Relaxed structures from a DFT study of Te on Sb's site at the Sb core of the 90° Shockley partial in GaSb (F-43m)

They can include metastable forms and reference structures, such as a clean host or a free molecule. Learned potentials proposed many of the starting structures, and made any amorphous part.

The defect in the dipole's cell (Ga288Sb287Te, charge +1), relaxed in r2SCAN:
576
Lattice="21.2393 -21.3152 0.0118 23.7565 21.3152 -0.032 0 0 17.3492" pbc="T T T"
Sb 22.117 -18.21 0.027
Ga 24.595 -17.315 0.022
Sb 24.478 -14.659 0.013
Sb 16.967 -14.644 0.022
Ga 19.474 -13.754 0.022
Ga 26.945 -13.731 0.004
Sb 11.881 -11.108 0.026
Sb 19.438 -11.089 0.013
Sb 26.9 -11.093 -0.002
Ga 21.945 -10.208 0.006
Sb 21.977 -7.545 0.004
Ga 31.869 -6.772 0.003
Ga 24.483 -6.656 -0.004
Ga 9.309 -6.627 0.021
Ga 16.978 -6.647 0.001
Sb 31.895 -4.147 -0.009
Sb 9.218 -3.958 0.025
Sb 24.604 -3.995 -0.007
Sb 39.171 -4.036 0.039
Ga 4.155 -3.107 0.027
Ga 19.65 -3.107 -0.004
Sb 20.006 -0.457 -0.004
Sb 41.293 -0.461 0.026
Ga 1.239 0.447 0.046
Sb 38.345 3.05 0.021
Sb 22.858 3.107 -0.01
Sb 15.524 3.234 -0.002
Ga 33.08 3.868 0.044
Ga 25.385 4.008 -0.014
Ga 40.836 4.008 0.009
Ga 18 4.062 -0.006
Sb 33.107 6.572 0.01
Sb 18.07 6.697 -0.001
Sb 25.506 6.667 -0.008
Ga 28.031 7.54 -0.004
Ga 35.633 7.508 0.005
Ga 20.555 7.574 -0.009
Sb 20.575 10.223 -0.001
Sb 28.069 10.206 -0.002
Ga 15.605 11.066 0.014
Ga 23.066 11.113 -0.008
Ga 30.588 11.087 0.011
Sb 15.57 13.706 0.049
Sb 23.024 13.77 -0.005
Sb 30.561 13.761 0
Ga 18.034 14.631 0.007
Ga 25.52 14.655 -0.007
Sb 25.412 17.315 -0.007
Ga 20.387 18.199 0.004
Ga 34.373 -3.332 0.099
Te 34.053 -0.695 0.079
Sb 3.78 -0.449 0.106
Ga 8.6 0.432 0.086
Ga 38.747 0.386 0.154
Ga 14.949 0.674 0.332
Ga 12.66 0.663 1.341
Sb 13.228 -3.863 2.009
Sb 11.879 3.154 2.027
Sb 30.628 -11.096 2.14
Ga 13.172 -6.555 2.099
Ga 15.853 -3.047 2.142
Sb 31.068 -0.504 2.125
Sb 23.717 -0.441 2.148
Ga 26.267 0.457 2.089
Sb 26.639 3.103 2.144
Ga 29.215 3.955 2.148
Ga 7.036 4.055 2.127
Ga 14.293 4.147 2.13
Ga 9.42 7.591 2.1
Sb 18.385 -18.199 2.198
Ga 20.872 -17.298 2.195
Sb 20.746 -14.643 2.185
Sb 28.188 -14.621 2.155
Ga 15.658 -13.796 2.192
Ga 23.238 -13.759 2.178
Sb 15.65 -11.107 2.177
Sb 23.192 -11.101 2.172
Ga 33.132 -10.279 2.155
Ga 10.624 -10.171 2.196
Ga 18.171 -10.208 2.183
Ga 25.681 -10.207 2.17
Sb 33.115 -7.653 2.152
Sb 25.701 -7.554 2.166
Sb 10.636 -7.472 2.185
Sb 18.207 -7.533 2.187
Ga 20.733 -6.657 2.175
Ga 28.195 -6.679 2.154
Ga 35.569 -6.719 2.228
Sb 5.46 -3.972 2.203
Sb 20.86 -3.991 2.18
Sb 28.288 -4.024 2.15
Ga 30.783 -3.164 2.159
Ga 23.387 -3.093 2.16
Ga 7.969 -3.027 2.235
Ga 38.011 -3.022 2.205
Sb 37.338 -0.472 2.223
Sb 16.406 -0.428 2.24
Ga 18.897 0.451 2.194
Ga 42.527 0.461 2.165
Sb 34.343 2.969 2.241
Sb 4.597 3.101 2.18
Sb 19.152 3.108 2.166
Ga 36.989 3.851 2.195
Ga 21.648 4.006 2.16
Sb 29.302 6.632 2.155
Sb 36.891 6.561 2.171
Sb 21.767 6.664 2.161
Sb 14.353 6.759 2.165
Ga 31.851 7.483 2.191
Ga 16.848 7.571 2.167
Ga 24.267 7.563 2.159
Sb 16.851 10.207 2.176
Sb 24.308 10.224 2.163
Sb 31.874 10.184 2.175
Ga 19.331 11.102 2.166
Ga 26.815 11.112 2.163
Sb 19.286 13.751 2.169
Sb 26.791 13.778 2.165
Ga 21.767 14.645 2.164
Ga 29.301 14.675 2.171
Sb 21.652 17.297 2.162
Ga 24.126 18.194 2.159
Sb 23.791 20.854 2.169
Sb 35.588 -4.076 2.296
Ga 5.085 0.456 2.259
Sb 7.674 -0.363 2.42
Ga 33.591 0.405 2.511
Sb 12.669 -0.378 3.873
Ga 12.074 -2.977 4.229
Ga 29.856 0.429 4.249
Ga 38.83 0.407 4.18
Ga 10.678 4.104 4.228
Sb 24.477 -14.655 4.348
Ga 26.957 -13.768 4.339
Sb 19.445 -11.095 4.346
Sb 26.903 -11.121 4.333
Ga 29.387 -10.253 4.314
Ga 14.391 -10.164 4.335
Ga 21.95 -10.213 4.341
Sb 21.981 -7.553 4.338
Sb 29.377 -7.62 4.319
Sb 14.408 -7.469 4.307
Ga 31.878 -6.845 4.318
Ga 24.482 -6.657 4.332
Sb 31.88 -4.231 4.305
Sb 24.599 -4 4.326
Sb 39.21 -4.036 4.342
Ga 19.614 -3.084 4.344
Ga 27.104 -3.112 4.317
Sb 27.367 -0.458 4.3
Sb 41.357 -0.456 4.336
Ga 1.252 0.457 4.349
Sb 30.441 3.044 4.341
Sb 15.442 3.105 4.276
Sb 22.869 3.11 4.326
Sb 8.206 3.224 4.329
Ga 17.927 3.99 4.327
Ga 25.398 4.007 4.312
Ga 40.849 4.011 4.329
Sb 18.039 6.647 4.333
Sb 10.657 6.735 4.254
Sb 25.519 6.672 4.321
Ga 20.529 7.541 4.328
Ga 35.632 7.498 4.34
Ga 13.133 7.601 4.332
Ga 28.045 7.558 4.317
Sb 13.121 10.225 4.333
Sb 20.561 10.197 4.329
Sb 28.092 10.232 4.325
Ga 15.615 11.071 4.343
Ga 23.052 11.096 4.332
Ga 30.617 11.134 4.332
Sb 23.014 13.754 4.333
Sb 30.624 13.825 4.33
Ga 18.051 14.633 4.338
Ga 25.508 14.641 4.332
Sb 25.39 17.3 4.33
Ga 20.422 18.201 4.337
Sb 22.125 -18.204 4.364
Ga 24.604 -17.307 4.36
Sb 16.978 -14.646 4.354
Ga 19.483 -13.756 4.352
Sb 11.881 -11.115 4.359
Ga 16.952 -6.61 4.353
Ga 9.39 -6.507 4.361
Sb 17.042 -3.935 4.362
Sb 9.413 -3.794 4.365
Ga 4.124 -3.12 4.361
Sb 3.763 -0.459 4.365
Sb 19.978 -0.434 4.417
Ga 15.153 0.432 4.39
Ga 22.524 0.459 4.35
Sb 38.362 3.057 4.352
Ga 33.081 3.844 4.42
Sb 33.103 6.556 4.384
Sb 15.589 13.705 4.357
Ga 34.298 -3.294 4.479
Ga 8.787 0.657 4.687
Sb 33.869 -0.703 4.992
Ga 11.071 0.646 5.697
Sb 31.201 -0.662 6.237
Sb 37.768 -0.47 6.432
Sb 11.827 3.136 6.375
Ga 9.429 7.577 6.442
Sb 18.373 -18.201 6.538
Ga 20.865 -17.304 6.536
Sb 20.741 -14.646 6.526
Sb 28.187 -14.612 6.523
Ga 23.236 -13.765 6.521
Ga 15.705 -13.745 6.518
Sb 15.672 -11.073 6.501
Sb 23.188 -11.106 6.513
Sb 30.631 -11.1 6.481
Ga 10.624 -10.175 6.525
Ga 18.19 -10.197 6.512
Ga 25.678 -10.216 6.5
Ga 33.12 -10.245 6.511
Sb 25.696 -7.565 6.5
Sb 33.114 -7.619 6.512
Sb 10.634 -7.477 6.527
Sb 18.224 -7.532 6.504
Ga 20.745 -6.656 6.504
Ga 28.191 -6.704 6.49
Ga 13.167 -6.557 6.495
Sb 28.261 -4.059 6.488
Sb 5.433 -4.005 6.52
Sb 20.87 -3.996 6.499
Sb 13.215 -3.862 6.482
Ga 30.754 -3.255 6.453
Ga 7.931 -3.052 6.514
Ga 23.395 -3.098 6.496
Ga 37.984 -3.138 6.504
Sb 23.732 -0.448 6.507
Ga 26.236 0.48 6.48
Ga 42.566 0.466 6.491
Sb 4.595 3.116 6.52
Sb 19.127 3.098 6.501
Sb 26.62 3.121 6.49
Ga 14.311 4.007 6.461
Ga 21.638 3.993 6.49
Ga 29.176 4.002 6.476
Ga 37.065 3.98 6.522
Ga 7.047 4.067 6.525
Sb 36.955 6.65 6.508
Sb 14.334 6.657 6.481
Sb 21.76 6.656 6.497
Sb 29.285 6.665 6.495
Ga 16.818 7.541 6.496
Ga 24.266 7.548 6.491
Ga 31.828 7.525 6.517
Sb 16.84 10.186 6.508
Sb 24.304 10.21 6.498
Sb 31.865 10.211 6.506
Ga 19.327 11.075 6.497
Ga 26.812 11.093 6.496
Sb 19.294 13.723 6.493
Sb 26.78 13.758 6.498
Ga 21.769 14.642 6.504
Ga 29.288 14.647 6.495
Sb 21.668 17.298 6.504
Ga 24.142 18.202 6.507
Sb 23.851 20.87 6.514
Ga 35.604 -6.785 6.552
Sb 35.584 -4.157 6.595
Ga 15.807 -3.007 6.553
Sb 7.341 -0.435 6.621
Ga 4.861 0.454 6.57
Ga 18.67 0.456 6.578
Sb 34.541 3.046 6.604
Sb 16.07 -0.346 6.735
Ga 35.319 0.482 6.868
Sb 11.065 -0.414 8.211
Ga 30.115 0.447 8.497
Ga 29.411 -10.207 8.649
Sb 14.441 -7.516 8.643
Ga 11.719 -3.008 8.557
Sb 27.532 -0.453 8.573
Ga 38.909 0.421 8.611
Sb 30.476 3.087 8.615
Ga 10.692 4.085 8.56
Sb 10.647 6.713 8.609
Ga 13.134 7.557 8.644
Sb 13.125 10.184 8.648
Sb 22.126 -18.206 8.707
Ga 24.602 -17.308 8.7
Sb 16.972 -14.639 8.695
Sb 24.487 -14.65 8.689
Ga 19.48 -13.75 8.695
Ga 26.954 -13.717 8.679
Sb 11.882 -11.101 8.698
Sb 19.44 -11.086 8.687
Sb 26.918 -11.075 8.672
Ga 14.402 -10.195 8.673
Ga 21.948 -10.205 8.681
Sb 29.426 -7.562 8.659
Sb 21.979 -7.543 8.678
Ga 24.486 -6.654 8.67
Ga 31.919 -6.701 8.673
Ga 9.307 -6.625 8.696
Ga 16.977 -6.646 8.676
Sb 31.967 -4.052 8.664
Sb 39.21 -4.088 8.655
Sb 9.216 -3.957 8.7
Sb 17.099 -3.982 8.669
Sb 24.606 -3.992 8.667
Ga 4.159 -3.11 8.707
Ga 19.648 -3.104 8.672
Ga 27.117 -3.096 8.65
Sb 20.003 -0.454 8.673
Sb 41.403 -0.463 8.667
Ga 1.265 0.453 8.748
Ga 22.515 0.464 8.655
Sb 8.269 3.109 8.665
Sb 22.856 3.111 8.665
Sb 38.356 3.055 8.693
Sb 15.523 3.233 8.672
Ga 33.083 3.905 8.704
Ga 25.384 4.012 8.659
Ga 40.849 4.015 8.681
Ga 17.998 4.066 8.667
Sb 33.102 6.598 8.679
Sb 18.068 6.701 8.669
Sb 25.504 6.67 8.667
Ga 28.029 7.544 8.669
Ga 35.632 7.517 8.669
Ga 20.554 7.575 8.666
Sb 20.575 10.223 8.672
Sb 28.067 10.209 8.672
Ga 15.613 11.048 8.683
Ga 23.067 11.109 8.668
Ga 30.588 11.087 8.68
Sb 15.587 13.683 8.713
Sb 23.027 13.765 8.673
Sb 30.56 13.761 8.673
Ga 18.058 14.587 8.66
Ga 25.522 14.652 8.672
Sb 25.416 17.311 8.675
Ga 20.412 18.185 8.67
Ga 34.471 -3.262 8.806
Sb 3.796 -0.45 8.796
Ga 8.596 0.431 8.764
Ga 14.947 0.673 9.007
Sb 35.011 -0.684 9.288
Ga 12.659 0.662 10.015
Sb 37.602 -0.65 10.646
Sb 13.228 -3.862 10.683
Sb 31.071 -0.493 10.744
Sb 11.879 3.152 10.701
Sb 28.187 -14.622 10.83
Sb 23.196 -11.099 10.846
Sb 30.624 -11.1 10.814
Ga 33.125 -10.288 10.824
Ga 25.685 -10.202 10.843
Sb 33.11 -7.664 10.824
Sb 25.709 -7.549 10.837
Ga 20.733 -6.657 10.848
Ga 28.204 -6.671 10.823
Ga 13.172 -6.553 10.774
Sb 28.298 -4.014 10.82
Ga 38.007 -3.262 10.844
Ga 30.794 -3.154 10.832
Ga 23.387 -3.091 10.833
Ga 15.854 -3.045 10.817
Sb 23.724 -0.44 10.818
Ga 26.279 0.46 10.758
Sb 19.151 3.112 10.84
Sb 26.64 3.107 10.815
Ga 36.937 3.852 10.843
Ga 21.648 4.01 10.837
Ga 29.214 3.959 10.819
Ga 7.036 4.054 10.803
Ga 14.293 4.145 10.804
Sb 29.301 6.636 10.828
Sb 36.885 6.563 10.836
Sb 21.765 6.668 10.839
Sb 14.354 6.756 10.838
Ga 9.418 7.587 10.774
Ga 16.85 7.566 10.842
Ga 24.267 7.562 10.837
Sb 24.307 10.223 10.842
Sb 31.872 10.194 10.848
Ga 19.333 11.095 10.843
Ga 26.815 11.111 10.841
Sb 19.288 13.743 10.848
Sb 26.79 13.776 10.845
Ga 21.767 14.638 10.843
Ga 29.302 14.672 10.848
Sb 21.652 17.292 10.841
Ga 24.125 18.192 10.839
Sb 18.388 -18.196 10.873
Ga 20.878 -17.295 10.873
Sb 20.748 -14.641 10.86
Ga 15.654 -13.798 10.862
Ga 23.24 -13.756 10.853
Sb 15.648 -11.108 10.851
Ga 10.625 -10.168 10.87
Ga 18.17 -10.209 10.857
Sb 10.636 -7.469 10.859
Sb 18.207 -7.534 10.861
Ga 35.589 -6.825 10.919
Sb 5.461 -3.975 10.884
Sb 20.86 -3.991 10.853
Ga 7.969 -3.028 10.913
Sb 16.407 -0.427 10.916
Ga 5.088 0.455 10.949
Ga 18.896 0.455 10.871
Ga 42.519 0.468 10.855
Sb 34.284 3.01 10.925
Sb 4.598 3.1 10.859
Ga 31.846 7.498 10.864
Sb 16.854 10.199 10.852
Sb 23.784 20.853 10.859
Sb 35.568 -4.2 10.987
Sb 7.676 -0.364 11.101
Ga 33.526 0.444 11.14
Sb 12.669 -0.378 12.548
Ga 12.075 -2.977 12.904
Ga 29.886 0.425 12.909
Ga 10.678 4.101 12.902
Sb 10.655 6.731 12.928
Sb 22.125 -18.206 13.042
Ga 24.603 -17.307 13.037
Sb 16.965 -14.655 13.027
Sb 24.475 -14.657 13.023
Ga 19.474 -13.764 13.026
Ga 26.955 -13.769 13.013
Sb 11.882 -11.112 13.032
Sb 19.44 -11.101 13.02
Sb 26.9 -11.122 13.007
Ga 29.384 -10.254 12.988
Ga 14.391 -10.163 13.009
Ga 21.947 -10.217 13.014
Sb 21.981 -7.555 13.01
Sb 29.373 -7.621 12.992
Sb 14.409 -7.468 12.981
Ga 31.873 -6.848 12.989
Ga 24.482 -6.657 13.002
Ga 16.953 -6.609 13.027
Ga 9.391 -6.508 13.038
Sb 31.875 -4.233 12.978
Sb 39.203 -4.06 13.05
Sb 24.602 -3.999 12.996
Sb 17.044 -3.934 13.036
Sb 9.415 -3.795 13.041
Ga 4.12 -3.121 13.04
Ga 19.616 -3.082 13.018
Ga 27.105 -3.106 12.985
Sb 3.749 -0.461 13.048
Sb 27.385 -0.453 12.967
Sb 41.227 -0.465 12.96
Ga 38.651 0.443 12.961
Ga 1.232 0.452 13.043
Ga 22.533 0.458 13.023
Sb 30.436 3.049 13.014
Sb 15.442 3.105 12.951
Sb 22.871 3.109 13
Sb 38.315 3.091 13.008
Sb 8.207 3.221 13.004
Ga 17.928 3.991 13.003
Ga 25.401 4.005 12.989
Ga 40.839 3.998 12.999
Sb 18.039 6.647 13.011
Sb 25.521 6.67 12.997
Ga 20.527 7.545 13.007
Ga 35.63 7.501 13.013
Ga 13.131 7.596 13.005
Ga 28.047 7.554 12.995
Sb 13.117 10.217 13.004
Sb 20.558 10.202 13.013
Sb 28.093 10.229 13.002
Ga 15.618 11.037 13.03
Ga 23.05 11.097 13.011
Ga 30.617 11.132 13.011
Sb 23.009 13.755 13.015
Sb 30.626 13.824 13.008
Ga 18.049 14.608 13.026
Ga 25.504 14.641 13.01
Sb 25.386 17.3 13.011
Ga 20.404 18.198 13.006
Ga 34.292 -3.292 13.128
Sb 19.983 -0.433 13.09
Ga 15.153 0.433 13.066
Ga 33.056 3.89 13.106
Sb 33.094 6.586 13.064
Sb 15.596 13.663 13.062
Ga 8.791 0.656 13.365
Sb 33.804 -0.695 13.533
Ga 11.074 0.647 14.373
Sb 31.187 -0.669 14.925
Ga 30.745 -3.27 15.133
Sb 11.828 3.137 15.051
Ga 14.311 4.008 15.136
Ga 9.427 7.572 15.115
Sb 18.353 -18.207 15.21
Ga 20.852 -17.313 15.207
Sb 20.731 -14.654 15.2
Sb 28.184 -14.615 15.197
Ga 23.227 -13.771 15.194
Ga 15.701 -13.749 15.195
Sb 15.67 -11.076 15.174
Sb 23.182 -11.112 15.186
Sb 30.626 -11.108 15.154
Ga 33.116 -10.256 15.182
Ga 10.626 -10.178 15.202
Ga 18.189 -10.199 15.186
Ga 25.671 -10.221 15.173
Sb 25.688 -7.569 15.172
Sb 33.097 -7.632 15.186
Sb 10.636 -7.479 15.202
Sb 18.224 -7.534 15.178
Ga 35.584 -6.792 15.23
Ga 20.746 -6.657 15.177
Ga 28.181 -6.706 15.162
Ga 13.168 -6.557 15.17
Sb 28.249 -4.059 15.159
Sb 5.434 -4.006 15.195
Sb 20.873 -3.997 15.171
Sb 13.217 -3.863 15.157
Ga 37.954 -3.159 15.208
Ga 7.932 -3.054 15.189
Ga 23.399 -3.1 15.169
Ga 15.809 -3.007 15.228
Sb 23.743 -0.45 15.179
Sb 37.694 -0.496 15.223
Ga 42.437 0.447 15.17
Ga 4.864 0.452 15.242
Ga 26.251 0.473 15.157
Sb 4.596 3.113 15.194
Sb 19.128 3.097 15.176
Sb 26.622 3.116 15.168
Ga 21.64 3.991 15.165
Ga 29.179 3.993 15.159
Ga 37.042 3.983 15.214
Ga 7.046 4.065 15.199
Sb 14.333 6.658 15.156
Sb 21.761 6.655 15.172
Sb 29.287 6.658 15.173
Sb 36.949 6.651 15.183
Ga 16.819 7.535 15.179
Ga 24.267 7.547 15.166
Ga 31.827 7.527 15.208
Sb 16.841 10.179 15.2
Sb 24.305 10.209 15.173
Sb 31.865 10.212 15.189
Ga 19.321 11.085 15.183
Ga 26.813 11.092 15.172
Sb 19.282 13.737 15.195
Sb 26.781 13.756 15.173
Ga 29.288 14.646 15.17
Ga 21.757 14.651 15.181
Sb 21.646 17.311 15.185
Ga 24.123 18.207 15.18
Sb 23.767 20.867 15.178
Sb 35.551 -4.16 15.255
Sb 7.342 -0.436 15.295
Ga 18.673 0.454 15.251
Sb 34.522 3.049 15.261
Sb 16.072 -0.346 15.409
Ga 35.251 0.47 15.38
Sb 11.068 -0.414 16.885
Ga 11.72 -3.009 17.231
Ga 30.122 0.42 17.197
Ga 10.693 4.087 17.235
Ga 14.402 -10.199 17.348
Ga 29.391 -10.237 17.323
Sb 29.383 -7.601 17.333
Sb 14.442 -7.518 17.317
Sb 17.101 -3.983 17.343
Ga 27.113 -3.096 17.33
Sb 27.529 -0.456 17.265
Ga 22.52 0.459 17.326
Sb 8.271 3.11 17.339
Sb 30.472 3.067 17.3
Sb 10.647 6.715 17.283
Ga 13.134 7.56 17.319
Sb 13.123 10.188 17.324
